Task: estimate the ωB97M-V//ωB97X-D3(BJ) result for the gas-phase dissociative ionization e⁻ + VO(OH)2 → V(OH)2 + O⁺ + 2 e⁻ (remark: not checked against measurements).
Answer: thermochemical threshold at 0 K 19.54 eV

Task: estimate the r2SCAN+rVV10 result for wurtzite GaN with Gd on 16.7% of the cation sites ((0001) film at -2% biaxial strain, one quasi-random Ga40Gd8N48 cell).
Answer: mean Bader charge on Ga atoms 1.64 e, mean Bader charge on Gd atoms 1.89 e and mean Bader charge on N atoms -1.68 e

Task: estimate the r2SCAN + Boltzmann transport with a constant mean free path result for LiZrSe2 in P-3m1 (r2SCAN structure) (remark: this method missed its lab check; the lattice has imaginary phonons at 295 K in one or more functionals; so anisotropic that a polycrystal's value can lie far from the mean).
Answer: ordinary R_H at 295 K (H ∥ a, low-field limit, negative if electron-like) -2.12 ×10⁻¹⁰ m³/C, weak-field ordinary Hall constant at 295 K for a c-axis field (positive if hole-like) -3.89 ×10⁻¹⁰ m³/C and orientation-averaged normal Hall coefficient at 295 K (low field, negative for n-type conduction) -2.71 ×10⁻¹⁰ m³/C

Task: estimate the r2SCAN + Landauer transport result for the L12 Al3Sc(111) / about 5 Å of melt-quenched TiN / L12 Al3Sc(111) junction (mean of 3 small samples, listed from the bottom up, close-packed rows parallel, the two leads aligned) (remark: this method missed its lab check on sharp joins of pure metals; a learned potential made the glass; the film has reacted with the leads).
Answer: resistance–area product (RA) 4.20 fΩ m²